Computed values

At the rev-vdW-DF2 level, the band of the Mo-Cl stretch of Cl bonded to Mo (mixed with the skeletal bend at Mo bonded to three Cl and two O; one mode per cell) at the reacting site before the step O-MoOCl3* + H2S → O-MoOCl2(SH)* + HCl (earlier: MoOCl4 binds at O-H and loses Cl as HCl) on hydroxylated α-cristobalite SiO2(101) (single silanols, 4.9 OH/nm²) (1.6 nm² cell) shows a mean length of the bonds involved in the stretch of 2.329 Å.